First-principles data

| crystal | space group | system | theory | remark | result |
|---|---|---|---|---|---|
| S substituting for Si at the Σ5 (310)[001] symmetric tilt grain boundary in fluorite CoSi2 | - | boundary loaded with 1.12 solute atoms per nm² | r2SCAN + Landauer transport | this method missed its lab check on pure metals' clean boundaries; a lower structure may exist; may not be converged | ΔγGB (specific resistance change from the clean GB) 0.25 fΩ m²; resistance–area product (RA) 2.60 fΩ m²; average reflection probability R 67.5 %; areal Landauer conductance 0.2590 ×10¹⁵ S/m² |
| am-InGaZnO₄ | - | Zn atom (bonded to 5 O; 2.52 Å from the defect) at interstitial H (charge +1; as a hydroxyl; nearest metals Ga at 2.4 Å, Zn at 2.4 Å, Zn at 2.5 Å, Zn at 2.8 Å and Ga at 2.9 Å) | LAK on r2SCAN geometries | such values missed their lab check; a learned potential made the glass | ⁶⁷Zn NMR quadrupolar coupling parameter C_Q -22.2 MHz |
| O6 Pb2 Ti1 Zr1 | R3m | F substitutional on O (F(O)), site 9b, coordination 1 Ti + 1 Zr, d_avg = 2.05 Å | DD-RSH-CAM | this method missed its lab check on levels | zero-phonon energy for hole capture at a centre of charge 0 3.08 eV; relaxation energy for hole capture in charge state 0 1.10 eV; average phonon energy for hole capture in charge state 0 80 meV; classical energy barrier for hole capture by multiphonon emission at charge 0 0.89 eV; free-to-bound emission peak (radiative hole capture, initial q = 0) 1.98 eV; PL FWHM (300 K, hole capture, initial charge 0) 0.73 eV |
| am-In₂O₃ | - | O atom (bonded to 4 In; 2.68 Å from the defect) at interstitial H (charge -1; as H on metal; nearest metals In at 1.8 Å, In at 1.9 Å, In at 3.2 Å, In at 3.3 Å and In at 3.4 Å) | r²SCAN | such values missed their lab check; a learned potential made the glass; usually not the lowest form at this charge; includes a lasting rearrangement of the glass; the sign means little, as η is near 1 | oxygen-17 quadrupolar coupling C_Q 1.70 MHz; EFG asymmetry parameter η 1 |
| aqueous conversion of [Ni(C6H5O3)(H2O)4]⁺ (octahedral, triplet, ligand bound by 1 carbonyl O and 1 phenolic O) to [Ni(C6H5O3)(H2O)3]⁺ (square pyramidal, triplet, ligand bound by 1 carbonyl O and 1 phenolic O) | - | balanced by liquid water; ligand, in any protonation state: maltolate | ωB97M-V/SMD//B3LYP-D4 with no outer waters | not checked against measurements | standard Gibbs energy change at 25 °C 20.5 kJ mol⁻¹ |
| low-cristobalite SiO₂ (101) facet terminated by single silanols at 4.9/nm² | - | N atom (in C7H12HfNS; bonded to 2 C and Hf) of the adsorbed product of the step O-Hf(C5H5)(NMe2)2* + H2S → O-Hf(C5H5)(NMe2)(SH)* + HNMe2 (earlier: HfCp(NMe2)3 binds at O-H and loses NMe2 as HNMe2), at a coverage of 0.61/nm² | r2SCAN+rVV10 | the product may have lower forms | shortest N–C bond 1.45 angstrom; d_max(N–C) 1.46 angstrom; d(N–Hf) 2.02 angstrom; Δz above the uppermost heavy atom of the adsorbate-free surface 1.9 angstrom |
| H⁻ + CClBr dissociation channel of isolated CHClBr⁻ | - | - | ωB97M-V//ωB97X-D3(BJ) | not checked against measurements | dissociation energy (T = 0 K) 4.45 eV |
| titanium solute at the Σ5 (310)[001] coincidence-site-lattice symmetric tilt boundary in bcc molybdenum | - | optimal segregation site, A = 0.78 nm² per solute atom | r²SCAN | - | shortest Ti-Mo distance from the solute 2.65 angstrom; QTAIM charge of the Ti solute 1.19 e; V_Vor(Ti solute) 15.7 Å^3 |
| RuAl | Pm-3m | Cr on Ru's site at the top of the slip by [001] on (110) | r²SCAN | not checked against measurements; this method probably overstates the magnetism; the straight path's top, though a path that relaxes sideways is lower | E_seg at the site nearest the fault plane, negative for binding -0.019 eV; segregation energy at the lowest-energy site near the fault (negative = bound) -0.091 eV |
| isolated neutral C–P diatomic system | - | b = 0 trajectory on the lowest electronic state found, as a function of relative translational energy | scalar-relativistic PBE0 | not checked against measurements | classical turning point at 1 eV 1.202 angstrom; classical turning point at 3 eV 1.165 angstrom; classical turning point at 10 eV 1.075 angstrom; classical turning point at 30 eV 0.931 angstrom; classical turning point at 100 eV 0.691 angstrom; classical turning point at 300 eV 0.4737 angstrom |
| Si | - | Sn-vacancy complex (Sn(Si)–V(Si)), total magnetic moment 1 μB for q = -1 and 0 μB for q = -2 | HSE06 | it has rearranged away from the named sites; such barriers missed their lab check, and real ones can be far lower | Eb,n (classical, CC diagram, q = -1 before capture) 0.10 eV; electron capture barrier from Marcus theory (initial charge state -1) 0.11 eV |
| the aqueous equilibrium [Sn(HO2)2(OH)4]²⁻ + H2O2 ⇌ [Sn(HO2)3(OH)3]²⁻ + H2O | - | ligand, in any protonation state: peroxide | LC-ωPBE-D3(BJ)/SMD//B3LYP-D4 with no outer waters | not checked against measurements, and ωB97M-V/SMD's mean absolute error on binding constants is 8.1 log units | log10(Keq) at T = 25 °C 0.1 |